DFT-r2SCAN run on Zr2WMn3 [R-3m] finished: ε_1 at 633 nm = 3.8, Im(ε) at 633 nm = 29
DFT-r2SCAN run on Y2NiGe6 [No. 38] finished: ε_1 at 633 nm = -0.72, Im(ε) at 633 nm = 23